First-principles data

When CaLa2F8 (C2/m) is calculated with DFT-r2SCAN, the mean phonon frequency (Ca) is 204 cm-1, the mean phonon frequency (La) is 141 cm-1 and the mean phonon frequency (F) is 263 cm-1. When TaNbO5 (Cc) is calculated with DFT-r2SCAN (remark: signs depend on the cell's orientation), the ions' part of the Pockels coefficient (r11) is -15.1 pm/V, the ions' part of the Pockels coefficient (r33) is 8.49 pm/V, the ions' part of the Pockels coefficient (r42) is 7.95 pm/V, the ions' part of the Pockels coefficient (r62) is -7.73 pm/V, the ions' part of the Pockels coefficient (r23) is 4.38 pm/V and the ions' part of the Pockels coefficient (r51) is 3.16 pm/V. When Ca3Se2S (Immm) is calculated with r2SCAN+rVV10, the mean phonon frequency (Ca) is 182 cm-1, the mean phonon frequency (Se) is 135 cm-1 and the mean phonon frequency (S) is 206 cm-1. When Mg2FeRuO6 (R3) is calculated with r2SCAN+U, the energy above hull is 6 meV/atom and the density is 4.89 g/cm³. We ran DFT-r2SCAN on La3BiO3 (C2/m) and found that its rms displacement at 298 K (O, a) is 0.106 Å, its rms displacement at 298 K (O, b) is 0.090 Å and its rms displacement at 298 K (O, c) is 0.106 Å. When the Cu(2p) photoemission peak of L21 Cu2ZrIn (reference: copper, in space group 225) is calculated with DFT-r2SCAN, the binding energy from the Fermi level is 933.58 eV, the binding energy shift is 0.88 eV, the initial state part of the shift is 0.84 eV and the screening part of the shift is 0.03 eV. We ran r2SCAN+U and HSE06 on KTi2F7 (P2/m) and found that its strongest infrared line is 499 cm-1, its strongest infrared line's intensity is 1010 km/mol, its total infrared intensity is 3957 km/mol and its highest polar longitudinal frequency is 662 cm-1. When Rb2Te2 (P-62m) is calculated with r2SCAN+rVV10, the highest phonon frequency is 183 cm-1, the mean phonon frequency is 72 cm-1, the Debye temperature of the mean phonon frequency is 137 K, the widest phonon gap is 59 cm-1, the zero point energy is 13.3 meV/atom and the isochoric specific heat at 298 K is 0.231 J/(g K).